{"compound": "gaseous CoH(cod)", "system": "name: (1,5-cyclooctadiene)hydridocobalt", "method": "PBE0-D3(BJ)//ωB97X-D3(BJ)", "remark": "not checked against measurements; a ground state's spin is unsure", "vertical ionization energy [eV]": 6.55, "adiabatic ionization energy (the cation is rearranged) [eV]": 6.19, "adiabatic electron affinity [eV]": 0.51}
{"compound": "gaseous BMe2(dmp)", "system": "name: (3-dimethylaminopropyl)dimethylborane", "method": "ωB97M-V//ωB97X-D3(BJ)", "remark": "not checked against measurements", "vertical ionization energy [eV]": 9.08, "adiabatic ionization energy [eV]": 7.81}